Si (001) (2×1 phase, H-capped elsewhere), band of the C-H stretch of CH bonded to C and Si (2 modes per cell) at the reacting site after the step C2H2(g) → C2H2* (at the two atoms of one dimer (bare Si and bare Si)), slab model with a cell area of 2.4 nm²; rev-vdW-DF2 (remark: not checked against measurements; the product may have lower forms); IIR per cell (E ⊥ surface) 15 km/mol
an N vacancy near the interface of Si2N2O on Si(001), 0.4 Å into the amorphous Si2N2O from interface 1, at a site bonded to 3 Si; r2SCAN (remark: one site in one model; the same calculation in HSE06 missed its lab check); effective correlation energy U_eff at charge state 0 -0.49 eV
the aqueous oxidation of the Si-Si bond of SiF-Si at a corner of a ten-atom cage cut from silicon and capped with H, as on a (111) face (a cluster model of silicon) by H2O2 with HCl, 3 further explicit waters, etchant at 1 mol/L, its parts already together, multistep oxidation; LC-ωPBE-D3(BJ)/SMD//B3LYP-D4 (remark: this method missed its lab check); Gibbs free energy of the reactant complex relative to the separated reactants at 25 °C 27.0 kJ/mol; ΔG of the adduct intermediate with respect to the separate reactants at 25 °C 100.5 kJ/mol; TS2 free energy relative to the sum of the isolated reactants (Si-O forms as Si-Si and O-O break with H transfer, T = 25 °C) 117.5 kJ/mol; ΔG of the product complex vs. separated reactants (25 °C) -472.5 kJ/mol
cubic yttrium(III) oxide, fluorine–zirconium defect pair (F_O–Zr_Y), charge -2, on the Y site with 6 O at 2.25 to 2.33 Å, atom: O with 1 Zr at 2.11 Å and 3 Y at 2.22 to 2.33 Å, 2.1 Å from the defect; PBEsol ΔSCF on r2SCAN geometries (remark: such values missed their lab check; the ground state's spin is unsure); EB(O 1s) − EB(O 1s, perfect crystal) -0.31 eV
lone fluorine adatom on a hexagonal BN monolayer; transition-state theory on HSE06//r2SCAN+rVV10 with r2SCAN+rVV10's prefactor (remark: the same calculation in r2SCAN+rVV10 missed its lab check on barriers); site-to-site jump frequency per path along the easiest direction at 25 °C 4.9e+06 s⁻¹; site-to-site jump frequency per path along the easiest direction at 100 °C 1.1e+08 s⁻¹; site-to-site jump frequency per path along the easiest direction at 250 °C 4.1e+09 s⁻¹; site-to-site jump frequency per path along the easiest direction at 400 °C 3.1e+10 s⁻¹
bare Co(0001), surface Co atom (bonded to 9 Co, and to N of the adsorbate; 0.2 Å above the adsorbate-free surface's top heavy atom) beside intact adsorbed HNMe2, coverage 1.19 per nm²; r2SCAN on r2SCAN+rVV10 geometries; Co Bader charge (ground state) 0.15 e; Bader charge on Co in the core-hole state, including the charge of the hole 0.04 e; local spin magnetic moment on Co in the ground state 1.83 μ_B; local spin magnetic moment on Co in the core-hole state 0.56 μ_B
MoCl₅* → MoCl₄* + Cl* on Mo(110) precovered with 14.3 Al/nm², periodic surface cell of 1.12 square nanometres; r2SCAN+rVV10//rev-vdW-DF2 (remark: the same calculation in rev-vdW-DF2 missed its lab check on clean surfaces' barriers; it may split as it lands); activation energy from the adsorbed reactant 0.06 eV
zinc-blende gallium(III) phosphide (F4̄3m), substitutional iodine on the phosphorus site (I_P); r2SCAN with HSE06 band edges (remark: a charge may not be stable); ZPL position for hole capture by a center of charge +1 1.68 eV; structural relaxation energy after a defect of charge +1 captures a hole 0.39 eV; average phonon energy ⟨ħω⟩ for hole trapping at a defect of charge +1 21 meV; lower-bound estimate of the Huang–Rhys parameter S for hole trapping in charge state +1 18.7; classical barrier for nonradiative hole capture in charge state +1 1.08 eV; PL FWHM (300 K, hole capture, initial charge +1) 0.34 eV
hafnium zirconate (Pc), aluminum–tungsten defect pair (Al_Hf–W_Hf), polar orthorhombic phase, Hf and Zr in alternate (001) planes, charge 0, spin 1/2, about C1 symmetry, nucleus: W with 7 O at 1.89 to 2.29 Å, part of the defect and with the most spin; HSE06; net unpaired spin inside the atomic Voronoi polyhedron 0.755 electrons; atomic s spin population ρs (PAW sphere) 0.041 electrons; atomic p spin population ρp (PAW sphere) 0.003 electrons; atomic d spin population ρd (PAW sphere) 0.737 electrons
bare RuAl(110), C atom (bonded to H and 2 C, and to Ru of the surface) of intact adsorbed (2,4-dimethylpentadienyl)(ethylcyclopentadienyl)ruthenium, coverage 1.00 per nm²; PBEsol ΔSCF on r2SCAN+rVV10 geometries (remark: its lab check passed, but had no case like this; partly dissociated, with a bond stretched by over 18%); binding energy of the C 1s photoemission line (zero at the Fermi level, calibrated using one measured line) 284.26 eV
wurtzite GaN (P63mc), As on N's site next to Be on Ga's site, charge 0, spin 1/2, about Cs symmetry, nucleus: As with 1 Be at 2.28 Å and 3 Ga at 2.29 to 2.30 Å, part of the defect and with the most spin; r2SCAN on HSE06 geometries; arsenic-75 quadrupolar coupling constant CQ 187 MHz; net unpaired spin inside the atomic Voronoi polyhedron 0.428 electrons
α-cristobalite SiO2(101) with 4.9 single silanols per nm², surface O atom (bonded to Si, and to Zn of the adsorbate; 0.3 Å below the adsorbate-free surface's top heavy atom) beside the adsorbed product of the step O-ZnMe* + H → O-Zn(CH2)* + H2 (earlier: ZnMe2 binds at O-H and loses Me as CH4), coverage 0.61 per nm²; r2SCAN+rVV10 (remark: the product may have lower forms); bond length d(O-Si) 1.60 Å; O(surface)-Zn(adsorbate) bond distance 1.82 Å
cubic diamond (carbon), boron–sulfur defect pair (B_C–S_C), charge 0, spin 1/2, about Cs symmetry, nucleus: C with 3 C at 1.50 to 1.55 Å and 1 S at 1.70 Å, 1.7 Å from the atom with the most spin, mean of 2 alike; HSE06; smallest-magnitude principal value of the ¹³C hyperfine tensor 99.2 MHz; principal ¹³C hyperfine coupling constant of intermediate magnitude 101 MHz; A(¹³C) principal value (largest in magnitude) 131 MHz; core spin-polarisation contribution to the ¹³C Fermi contact term -8.66 MHz
a single Co adatom on Al(111) with Ag in a quarter of its top layer; transition-state theory on PBEsol with r2SCAN+rVV10's prefactor (remark: not checked against measurements; the adatom is metastable, as it's lower once it enters or rearranges the surface; functionals disagree on its spin; the added element's arrangement is assumed); site-to-site jump frequency per path along the easiest direction at 25 °C 4.2 s⁻¹; site-to-site jump frequency per path along the easiest direction at 100 °C 1000 s⁻¹; site-to-site jump frequency per path along the easiest direction at 250 °C 560000 s⁻¹; site-to-site jump frequency per path along the easiest direction at 400 °C 1.8e+07 s⁻¹
corundum (aluminium oxide), silicon–yttrium defect pair (Si_Al–Y_Al), charge 0, spin 1/2, about C3 symmetry, nucleus: Al with 6 O at 1.79 to 2.00 Å, 3.76 Å from the atom with the most spin, mean of 3 alike; HSE06 (remark: this charge is never the stable one; the isotropic part lacks core polarization); smallest-magnitude principal value of the ²⁷Al hyperfine tensor 8.96 MHz; principal ²⁷Al hyperfine coupling of second-largest magnitude 9.58 MHz; ²⁷Al principal hyperfine constant Aii (largest in magnitude) 12.0 MHz
NH₃* → NH₂* + H* step on a θ-CuAl₂(101) slab with mixed Al/Cu termination; harmonic transition-state theory on RPBE//rev-vdW-DF2; log10 k_fwd (s⁻¹) at 200 °C 3.8; log10 k_fwd (s⁻¹) at 300 °C 5.3; log10 k_fwd (s⁻¹) at 400 °C 6.5; log10(k_rev/s⁻¹) at 300 °C, per site at unit coverages 2.8; base-10 logarithm of the reactive sticking coefficient at 300 °C -6.5
Pd(001)/w-Al₀.₆₇Sc₀.₃₃N(0001)/Pd(001) capacitor in short circuit, tFE = 8 cation layers, ordered alloy (minority-cation zigzag chains), Pd (fcc) strained to the FE, abrupt interfaces, single domain; spin-polarized r2SCAN+rVV10 on geometries relaxed without spin (remark: the same calculation in r2SCAN+rVV10 missed its lab check; the electrode is strained by up to 6.7%; an electrode reconstructed; includes any change in the interface's bonding); n-type Schottky barrier for P away from the electrode relative to P toward it 0.56 eV
the second transition state in the aqueous cleavage of the In-N bond of In(OH)2(H2O)-NH2 (a cluster model of InN) by H3PO4, 3 further explicit waters, etchant at 1 mol/L, a path on which the metal first binds the new group; at this point: In-O forms; ωB97M-V/SMD//B3LYP-D4; bond order (Wiberg) of the In–N linkage to the departing fragment 0.40; IAO partial charge of the central In 1.59 e; q_IAO(leaving N) -0.81 e; Wiberg bond order of the In–O bond being formed 0.11
elementary step MoO₂Br₂* → MoO₂Br* + Br* on the Si termination of Mo₃Si(110) at 14.8 nm⁻² H precoverage, periodic surface cell of 1.35 square nanometres; rev-vdW-DF2 (remark: this method missed its lab check on clean surfaces' barriers; the layer rearranges into a higher form than its reference, and a lower one may exist; the barrier may be too high, as the path starts above the reactants' lowest state); activation energy from the adsorbed reactant 1.42 eV
amorphous In-Ga-Zn oxide (In:Ga:Zn = 2:1:2), In atom (bonded to 6 O at 2.12 to 2.32 Å), defect-free, quenched sample 7; r2SCAN (remark: such values missed their lab check, which had only other elements; a learned potential made the glass); ¹¹⁵In quadrupolar coupling constant C_Q 86 MHz; asymmetry parameter of the nuclear quadrupole interaction 0.08
rock-salt lead(II) selenide, substitutional strontium on the lead site (Sr_Pb); HSE06 (remark: this method missed its lab check); only stable charge state 0.00 e
Ni(dmap)2 adsorbed on Al/Ni-terminated NiAl(110) precovered with 21.9 Ni per nm², 1.64 nm² cell, dmap: 1-dimethylamino-2-propoxide; RPBE//rev-vdW-DF2 (remark: the same calculation in rev-vdW-DF2 missed its lab check on clean surfaces; may include the slab's own magnetism); adsorption energy (negative values indicate binding) -0.51 eV
interfacial Ge dangling bond (Si₂Ge back-bonds) at SiO₂ on unstrained Si₀.₂₅Ge₀.₇₅(001), 0.9 Å into the Si0.25Ge0.75 from interface 1, total charge 0, reaction: Ge-H + HF → Ge-F + H2; HISS (remark: one path at one site in one model; an end point may not be fully relaxed; not checked against measurements); reactant-state energy measured from the neutral passivated site and a gas-phase HF molecule at infinite separation -0.15 eV; TS energy vs. isolated neutral passivated site + HF(g) 1.88 eV; product-state energy referenced to the isolated neutral passivated defect and gaseous HF 0.80 eV; total-energy change from separated reactants to separated products -0.19 eV
the reaction SiH2I2* → SiHI2* + H* on Si-terminated NbSi2(10-12) precovered with 5.2 I per nm², 1.53 nm² cell; harmonic transition-state theory on RPBE//rev-vdW-DF2 (remark: the surface itself rearranges); log10(k_rev/s⁻¹) at 300 °C, per site at unit coverages 5.0
ditungsten nitride (I4₁/amd), free-standing wire, 0.46 nm across and running along [100],, wire stoichiometry W₄N₂, 6 atoms in the 1D unit cell; PBEsol on rescaled r2SCAN geometries (remark: this method missed its lab check on elements' work functions; run without spin, though it may be magnetic); work function Φ 3.64 eV
free-standing fluorite-type CeO₂ (Fm-3m) nanosheet with (111) faces and 6 cation layers, (1×2) surface supercell, unpassivated, 2 La_Ce + 1 V_O per 102 Å², dopants in the central layers; one-shot HSE06 on r2SCAN+rVV10 orbitals and geometries (remark: not checked against measurements; the k-mesh can miss a band edge); ionization energy (IE) on the side with the higher vacuum energy 7.18 eV; ionisation potential referenced to the lower of the two faces' vacuum levels 7.06 eV
MoOF₄·(CH₃)₂NNH₂ reactant complex preceding gas-phase protolysis to MoO(CH₃N(CH₃)NH)F₃ + HF, multiplicity: singlet; PBE0-D3(BJ)//ωB97X-D3(BJ) (remark: not checked against measurements); H − H(separated reactants) at 298 K -89.1 kJ/mol
N_Si substituent at a Si dangling-bond site with three C back-bonds near the Al₂O₃/4H-SiC(0001) interface, 0.9 Å inside 4H-SiC from interface 1, Al₂O₃/4H-SiC on the (0001) Si face; r2SCAN (remark: one site in one model; one charge is only metastable; the same calculation in HSE06 missed its lab check); +2/+1 CTL referenced to the 4H-SiC VBM -0.39 eV; 0/-1 CTL referenced to the 4H-SiC VBM 2.64 eV; -1/-2 CTL referenced to the 4H-SiC VBM 2.93 eV
a shorted capacitor of wurtzite Al0.67Sc0.33N (0001) between Ti-ended TiN(111) electrodes, 8 cation planes thick, ordered alloy with zigzag chains of the rarer cation, rock-salt TiN strained to fit the film, abrupt single-domain model, with 1/3 H added for each outermost cation at its top interface, polarized away from the top interface; r2SCAN+rVV10 (remark: not checked against measurements; the electrode is strained by up to 5.6%); normalized out-of-plane polarization P/P_bulk in the middle of the film 106 %
4H-carborundum (P6₃mc), sulfur–titanium defect pair (S_C–Ti_Si), 4H polytype, charge +1, spin 1/2, on the quasi-cubic site of C and the quasi-cubic site of Si, about Cs symmetry, nucleus: C with 3 Si at 1.83 to 1.87 Å and 1 Ti at 1.97 Å, 1.97 Å from the atom with the most spin; PBEsol on HSE06 geometries (remark: not fully relaxed); carbon-13 contact hyperfine coupling -6.94 MHz; ¹³C anisotropic hyperfine parameter b (A∥ = a + 2b) 0.62 MHz; net unpaired spin inside the atomic Voronoi polyhedron -0.003 electrons
pentatungsten trisilicide (I4/mcm), W₅Si₃-type, (110)[11̄1] shear, other stress components relaxed; RPBE; shear component of the Cauchy stress at an imposed shear strain of 21% 16.5 GPa; shear component of the Cauchy stress at an imposed shear strain of 21.9% 16.6 GPa; shear component of the Cauchy stress at an imposed shear strain of 22.3% 16.6 GPa; shear component of the Cauchy stress at an imposed shear strain of 22.8% 11.8 GPa
amorphous In-Ga oxide (In:Ga = 1:1), Ga atom (neighbours O at 1.85, 1.86, 1.86, 2.04 and 2.15 Å; nearest metal Ga at 2.94 Å; 2.53 Å from the defect) at interstitial H (charge +1; as a hydroxyl; nearest metals Ga at 2.5 Å, In at 2.6 Å, In at 2.9 Å, Ga at 3.1 Å and Ga at 3.2 Å); r2SCAN (remark: not checked against measurements; a learned potential made the glass; without the cell's charged background, about 0.2 eV higher per unit of positive charge; with the core hole its sign may differ); Ga 1s binding energy shift without final-state effects, relative to the Ga average in the defect-free film -0.02 eV; Ga 1s binding energy shift in the initial-state approximation, relative to the same atom without the defect 0.39 eV